First-principles data

| Crystal | System | Theory | Remark | Net Ir growth per cycle (100 °C) [atoms/nm²] | Net Ir growth per cycle (200 °C) [atoms/nm²] |
|---|---|---|---|---|---|
| thermal atomic layer deposition of iridium on the Ir(111) surface from IrCp(C2H4)2 followed by (CH3)3CNH2 | doses: 10 Pa for 2 s then 100 Pa for 10 s, with 5 s purges | a mean-field microkinetic model on RPBE//rev-vdW-DF2 (worse than guessing on published processes) | this model missed its lab check; the model has no sink for the precursor's carbon, so any that stays limits growth; no growth of Ir; that may be false, as this functional puts deposition too far uphill | 0.00 | 0.00 |